Q: What does DFT-r2SCAN give for N3 O1 Zr4 (Pm-3m)?
A: The net spin moment is 0.00 μB per atom.

Task: estimate the DFT-r2SCAN result for Ge2 Pt2 Sr1 (I4/mmm).
Answer: net spin moment 0.00 μB per atom

Task: estimate the DFT-r2SCAN result for tungsten monohydride (P6$_3$/mmc).
Answer: net spin moment 0.00 μB per atom

Q: What does PBE+D3 give for SbBr2Cl (Cc)?
A: The net spin moment is 0.00 μB per atom.

Task: estimate the r2SCAN+D4 result for kyawthuite (bismuth antimonate).
Answer: net spin moment 0.00 μB per atom

Q: What does r2SCAN+rVV10 give for RbScSe4 (P4/nbm)?
A: The net spin moment is 0.00 μB per atom.

Task: estimate the DFT-r2SCAN result for Na2 O6 Rb4 (Immm).
Answer: net spin moment 0.00 μB per atom

Q: What does DFT-r2SCAN give for defect chalcopyrite mercury gallium selenide?
A: The net spin moment is 0.00 μB per atom.

Q: What does r2SCAN+rVV10 give for Ga4SnTeSe3 (Pnma)?
A: The net spin moment is 0.00 μB per atom.

Task: estimate the DFT-r2SCAN result for Mo4Ni3Al5B4 (Pmmm).
Answer: net spin moment 0.00 μB per atom

Task: estimate the r2SCAN+rVV10 result for BaGa2Se4 (I422).
Answer: net spin moment 0.00 μB per atom

Q: What does r2SCAN+rVV10 give for Na2CrAs (Cmcm)?
A: The net spin moment is 0.00 μB per atom.

Q: What does rev-vdW-DF2 give for Hf1 Si1 W1 (P-62m)?
A: The net spin moment is 0.00 μB per atom.

Task: estimate the DFT-HSE06 result for Hf1 O6 Ta1 Y1 (Pc).
Answer: net spin moment 0.00 μB per atom

Task: estimate the DFT-HSE06 result for Hf1 O6 Ra1 Sn1 Sr1 (Pmmm).
Answer: net spin moment 0.00 μB per atom

Q: What does DFT-r2SCAN give for ilmenite silver antimonate?
A: The net spin moment is 0.00 μB per atom.